Calculated properties

A platinum atom occupying a gallium lattice site in wurtzite GaN (charge +2, spin 1/2, about Cs symmetry, nucleus: Pt with 4 N at 1.96 to 1.98 Å, part of the defect and with the most spin) was studied in HSE06 hybrid DFT (remark: transition-metal guests' couplings missed their lab check; much of the isotropic part may be the PAW potential's error; the orbital term is left out, and may be large), where its smallest-magnitude principal ¹⁹⁵Pt HFCC equals -454 MHz, its middle-magnitude principal ¹⁹⁵Pt HFCC equals -1017 MHz, its largest-magnitude principal ¹⁹⁵Pt HFCC equals -1519 MHz and its core-polarization contribution to the isotropic ¹⁹⁵Pt hyperfine coupling equals -688 MHz.